Calculated properties

crystal & space group & system & functional & remark & result \\
\hline
chromium dinitride (CrN$_2$) & P6$_3$/mmc, #194 & (10$\bar{1}$1) slab, nonmagnetic calculation & r2SCAN & may be polar & surface formation energy 2.79 J/m2 \\
(10$\bar{1}$3) MoTc$_2$C$_2$ surface & P6$_3$/mmc, #194 & - & r2SCAN & - & surface formation energy 3.35 J/m2 \\
ScW3Re & R3m & - & r2SCAN & - & ρ$_{calc}$ 16.04 g/cm3; atomization energy per atom 7.10 eV per atom; density of states at the Fermi level 0.41 per eV per atom \\
Pr$_{23}$Os$_7$Cd$_4$ & P6$_3$mc, #186 & - & r2SCAN & - & atomic volume 29.3 Å³ per atom \\
Li2Sr3Ge3 & Cmcm & - & r2SCAN+rVV10 & - & atomic volume 25.0 Å³ per atom \\
MoTc2Si & P4/mmm & (103) surface & PBEsol & - & work function Φ 4.60 eV \\
ZnSnAsP & I2$_1$2$_1$2$_1$, #24 & - & HSE06 & - & calculated E$_g$^dir 1.14 eV \\
NiAs$_2$O$_4$ & P4$_2$/mbc, #135 & - & r2SCAN+U & - & enthalpy of formation -1.36 eV per atom \\
KNa$_2$P$_9$ & P1, #1 & element: P & r2SCAN, harmonic & - & r2SCAN-calculated lowest optical vibrational frequency at Γ (minus sign for imaginary modes) 29 cm^-1; r2SCAN wavenumber of the highest optical mode at Γ excluding the non-analytical term 474 cm^-1; softest cell-doubling zone-boundary phonon in r2SCAN (imaginary frequencies given as negative) 11 cm^-1; r2SCAN most negative phonon frequency (0 if no imaginary modes) 0 cm^-1; phonon cutoff frequency from r2SCAN 475 cm^-1; mean vibrational frequency from the r²SCAN functional 236 cm^-1 \\
(02$\bar{2}$1) AgTe$_3$ surface & R$\bar{3}$m, #166 & - & r2SCAN & - & work function Φ 4.91 eV \\
Li$_2$CrF$_6$ & P4$_2$/mnm, #136 & temperature: 300 & Boltzmann equation in PET-OMat, on a structure that the potential relaxed and DFT didn't & - & mode-averaged relative phonon linewidth ⟨Γ/ω⟩ (MLFF + BTE, 300 K) 12.93 % \\
Sc$_3$Ti$_4$N$_8$ & R$\bar{3}$m, #166 & - & r2SCAN & - & bulk modulus B$_0$ 233 GPa \\